A15 V3Au (space group Pm-3n) (-0.5% uniaxial strain along [001]) was studied in PBEsol, where its electronic density of states near the Fermi level (within about 0.2 eV) equals 1.756 states/eV per atom, its E_strained − E_unstrained equals 0.351 meV atom⁻¹ and its uniaxial normal stress (compression negative) equals -1.564 GPa.

Cu2HgTiSeTe3 (space group Cm, #8) was studied in PBEsol, where its ΔH_f equals -0.3 eV atom⁻¹.

Within PBEsol, KLaCl4 (space group P4/mmm, #123) is found to have a bulk modulus B of 31 GPa.

Within rVV10, C12F8N4S2 (space group C2/m, #12) (remark: doubtful) is found to have an electron effective mass of 1.93 m_e.